DFT results

Sr2HfPbO6 (No. 225); DFT-r2SCAN; atomic volume 14.5 Å³ per atom
BeAu2SiC2 (No. 187); rev-vdW-DF2; calculated density 9.536 g/cc; mean nearest-neighbour (NN) spacing 2.077 Å; a 3.059 Å; unit cell dimension c 9.776 Å; average Au-site bond length (6 nearest neighbors) 2.699 Å
CaVCo3B (No. 191); DFT-PBE; a 5.174 Å; unit cell dimension c 6.566 Å
PtPdSi2 (No. 26), applied [010]–[100] shear of +3%; DFT-PBEsol; DOS within ~0.2 eV of EF 0.244 states/eV per atom; total energy per atom referenced to zero strain 3.579 meV atom⁻¹; shearing stress (τ) 2.595 GPa